Calculated properties

crystal & symmetry & case & method & result & experiment \\
\hline
monoclinic TaMo₂Se₆ & Cm & -0.8% biaxial strain in the (001) plane & r²SCAN+D3(BJ) & mean density of states in a window of roughly ±0.2 eV centred on EF 0.378 states/eV per atom; elastic strain energy 1.977 meV/atom; avg. in-plane stress (+ = tension) -1.772 GPa & - \\
trigonal ordered In₀.₇₅Al₀.₂₅P₀.₇₅As₀.₂₅ & P3m1 & - & r²SCAN+D4 & electron effective mass 0.11 m0 & - \\
tetragonal Zn₃WN₄ & I-42m & - & OFR2 & average volume per atom 12.1 Å^3/atom & - \\
Th3P4-type U₃Sb₄ & - & - & GGA-PBEsol & largest local spin magnetic moment μ_spin 1.854 μ_B & ordered moment = 2.36 μB (Th3P4 type, for U, U5-6 sites, net moment along [001]) \\
Na2LiAu3C6 & R32 & - & r²SCAN & E_form 0.15 eV/atom & - \\
tetragonal ordered CaMg₀.₅Hg₀.₅As₂ & I-4m2 & - & r²SCAN & E_form -0.74 eV/atom & - \\
rhombohedral Al₆MoO₁₂ & R-3 & - & PET-OMAD-S (machine-learned potential) & wavenumber of the lowest-lying optical phonon at the Brillouin zone centre (negative if imaginary) 199.9 cm⁻¹ & - \\
hexagonal Ba₂SrI₆ & P-62m & -1.6% uniaxial strain along [11-20] & PET-OMat-S (machine-learned potential) & average volume per atom 41.5 Å^3/atom & - \\
LaPtGa2 & Cmcm & - & BEEF-vdW & E_form -0.89 eV/atom & - \\
triclinic C₈H₈O₂Te₂ & P-1 & +0.5% biaxial strain in the (001) plane & HSE06+D3 & calculated energy gap 1.20 eV & - \\
orthorhombic Hf₃NbO₈ & Cmmm & +4.5% uniaxial strain along [010] & HISS & mean density of states in a window of roughly ±0.4 eV centred on EF 0.164 states/eV per atom & - \\
orthorhombic TaIr & Pnma & on the lattice of TaCo & HSE & mean density of states in a window of roughly ±0.2 eV centred on EF 0.288 states/eV per atom & - \\